* Ga3Ta2 (space group No. 83): DFT (PBE) DOS within ~0.2 eV of EF 0.494 states/eV per atom
* (010)-oriented Pt2GeSi surface (space group No. 26), 18.3 Å thick film: PET-OMat-S (machine-learned potential) surface energy γ 1.5 J/m²
* AlGaPSb (space group No. 156), Sb(P)^0, calculated in a cell of 36 atoms: DFT (PBEsol) calculated energy gap between occupied and unoccupied states 0.000 eV
* SnSiO4 (space group No. 141), Si(Sn)^0, calculated in a cell of 36 atoms: DFT (PBE) mean outward relaxation of the nearest neighbours around the defect -0.009 Å, maximum host-atom displacement 0.429 Å